Crystal	Symmetry	Method	Theoretical band gap by G0W0, before the exciton [eV]
Ba4Hf3O10	I4/mmm	G₀W₀@r2SCAN, before the exciton	5.76
GeSeS	I2_12_12_1	G₀W₀@r2SCAN, before the exciton	3.35
Al4SiC4	P63mc	G₀W₀@r2SCAN, before the exciton	2.21
CsSnSbTe3	P2_1/m	G₀W₀@r2SCAN, before the exciton	1.33
La3InO6	Cmc21	G₀W₀@r2SCAN, before the exciton	4.77
InNbO4	P2/c	G₀W₀@r2SCAN, before the exciton	5.13
RbGeICl2	Cm	G₀W₀@r2SCAN, before the exciton	2.02
ordered Ba1.5Sr0.5SnO3	P-3m1	G₀W₀@r2SCAN, before the exciton	3.49
SrIn2P2	P6_3/mmc	G₀W₀@r2SCAN, before the exciton	1.04
In2O(PO4)	P-1	G₀W₀@r2SCAN, before the exciton	4.06
BaGa2SiS6	P1	G₀W₀@r2SCAN, before the exciton	4.50
Li2CaGeO4	I-42m	G₀W₀@r2SCAN, before the exciton	7.33